formula & symmetry & system & theory & result & experiment \\
\hline
ZnCdS$_2$ & Pmn2$_1$, orthorhombic & - & DFT-PBEsol & lowest q = 0 optical phonon frequency ν$_{opt}$ (minus sign if imaginary) 48.22 1/cm; average electronic part of the relative permittivity 6.288; long-wavelength refractive index n$_∞$ averaged over polarisation directions 2.508 & - \\
AlIn$_3$ & Cmmm, orthorhombic & - & DFT-PBEsol & lowest q = 0 optical phonon frequency ν$_{opt}$ (minus sign if imaginary) -27.95 1/cm & - \\
Pb2CdSnSe4 & R3m & +1.6% uniaxial strain along [0001] & DFT-PBEsol & lowest q = 0 optical phonon frequency ν$_{opt}$ (minus sign if imaginary) 43.30 1/cm & - \\
La6Pb3O2 & I4/mmm & on the lattice of La6Sn3O2 & DFT-PBEsol & lowest q = 0 optical phonon frequency ν$_{opt}$ (minus sign if imaginary) 35.01 1/cm & - \\
CuAuK$_2$Se$_2$ & C2/m, monoclinic & - & DFT (LDA) & lowest q = 0 optical phonon frequency ν$_{opt}$ (minus sign if imaginary) 22.80 1/cm & - \\
PtMgP & P-6m2, hexagonal & - & SevenNet-l3i5 (machine-learned potential) & lowest q = 0 optical phonon frequency ν$_{opt}$ (minus sign if imaginary) -26.30 1/cm & - \\
1T-SnSe2 & P-3m1 & +1.5% shear strain between [11-20] and [1-100] & rVV10 & lowest q = 0 optical phonon frequency ν$_{opt}$ (minus sign if imaginary) 117.3 1/cm & - \\
GaSnSb & P-3m1 & +3% uniaxial strain along [1-100], other dimensions held & DFT-r2SCAN & lowest q = 0 optical phonon frequency ν$_{opt}$ (minus sign if imaginary) 32.78 1/cm & - \\
TaCo3S4 & P-43m & on the lattice of VCo3S4 & MACE-MPA-0 (machine-learned potential) & lowest q = 0 optical phonon frequency ν$_{opt}$ (minus sign if imaginary) 77.23 1/cm & - \\
HfO2 & Pca21 & +2.4% shear strain between [100] and [010] & DFT-r2SCAN & lowest q = 0 optical phonon frequency ν$_{opt}$ (minus sign if imaginary) 120.1 1/cm; average electronic part of the relative permittivity 4.701; long-wavelength refractive index n$_∞$ averaged over polarisation directions 2.168 & unstrained HfO2 (phase not stated): electronic permittivity 4 (from refractive index squared), refractive index 1.95 (infrared) \\
InLaF$_6$ & Fm-3m, cubic & +1% (001) biaxial strain & DFT-HSE06 & lowest q = 0 optical phonon frequency ν$_{opt}$ (minus sign if imaginary) 45.81 1/cm & - \\
MgO2 & Pa-3 & -3% uniaxial strain along [001] & MACE-MPA-0 (machine-learned potential) & lowest q = 0 optical phonon frequency ν$_{opt}$ (minus sign if imaginary) 172.1 1/cm & - \\